| compound | space group | case | method | result |
|---|---|---|---|---|
| TaZrSe2Te2 | P2/m | - | GGA-PBEsol | average DOS within approximately ±0.4 eV of the Fermi level 0.488 states/eV per atom |
| TaNbAsP | Imm2 | Ge substituting for As, 1 in 9 | GGA-PBE | average DOS within approximately ±0.4 eV of the Fermi level 0.266 states/eV per atom |
| Rb2SbCl6 | Fm-3m | - | r2SCAN meta-GGA | average DOS within approximately ±0.4 eV of the Fermi level 0.256 states/eV per atom |
| Ge3Si2C3 | P3m1 | neutral C vacancy (VC) (site 1 of 3), 32-atom supercell | GFN1-xTB (tight binding) | average DOS within approximately ±0.4 eV of the Fermi level 0.170 states/eV per atom |
| PdNiGeSi | P21/m | - | r2SCAN meta-GGA | average DOS within approximately ±0.4 eV of the Fermi level 0.321 states/eV per atom |
| Al3Cu2 | P-3m1 | substitutional Sn impurity at the Al site (SnAl) (11-fold site), doped with 11.1% tin | r2SCAN+D3(BJ) | average DOS within approximately ±0.4 eV of the Fermi level 0.296 states/eV per atom |
| palladium diselenide | Pa-3 | - | SCAN | average DOS within approximately ±0.4 eV of the Fermi level 0.549 states/eV per atom |
| Sn3Si2 | R-3m | neutral Sn vacancy (VSn) (site 3 of 3), 30-atom supercell | GGA-PBEsol | average DOS within approximately ±0.4 eV of the Fermi level 0.231 states/eV per atom |
| InSc2Y3P6 | P3m1 | neutral P antisite on the Y site (PY) (site 3 of 3), 48-atom supercell | DFT-LDA | average DOS within approximately ±0.4 eV of the Fermi level 0.230 states/eV per atom |
| δ-MoN | P63mc | S substituting for N (site 2 of 2), 12.5% S | GGA-PBE | average DOS within approximately ±0.4 eV of the Fermi level 0.436 states/eV per atom |
| Ni2CdO4 | Fd-3m | - | GGA-PBEsol | average DOS within approximately ±0.4 eV of the Fermi level 0.544 states/eV per atom; spin polarization around the Fermi energy 69.38 %; maximum spin magnetic moment on a single atom 0.723 μB |
| Bi2AgIrLu2 | R3m | substitutional Ru impurity at the Ir site (RuIr), substitution level 1/4 | GGA-PBEsol | average DOS within approximately ±0.4 eV of the Fermi level 0.225 states/eV per atom |